- cubic OsAl [Pm-3m, No. 221], (110) surface plane, 12.7 Å thick layer: DFT-LDA electron work function 5.2 eV
- cubic TiPd2In [Fm-3m, No. 225], (110) surface plane, 4.5 Å thick layer: DFT (PBEsol) electron work function 4.3 eV
- tetragonal FeCo5Al4 [P4/mmm, No. 123], (110) surface plane, 4.0 Å thick layer: HSE06 hybrid DFT (remark: doubtful) electron work function 4.2 eV
- hexagonal La3RhAl3Ge2 [P-62m, No. 189], (10-10) surface plane, 6.2 Å thick layer: r2SCAN meta-GGA electron work function 2.9 eV
- Sc2Cu2Sn [P4/mbm], (101) surface, 4.7 Å film: HSE06 hybrid DFT electron work function 3.2 eV
- monoclinic Fe5Sn [C2/m, No. 12], (110) surface plane, 14.2 Å thick layer: HSE06 hybrid DFT electron work function 3.5 eV
- Fe4PtNi [Pmmm], (110) surface, 6.2 Å film: DFT-LDA electron work function 5.0 eV
- tetragonal Ti3W2Zn [P4/mmm, No. 123], (110) surface plane, 9.0 Å thick layer: HSE06 hybrid DFT electron work function 4.8 eV